DFT-r2SCAN predicts that ZrTa2W2C5 [Imm2] has an energy of formation of -0.4 eV per atom. optB88-vdW gives TaWS₄ [P6̄m2, #187] an energy of formation of -1.2 eV per atom.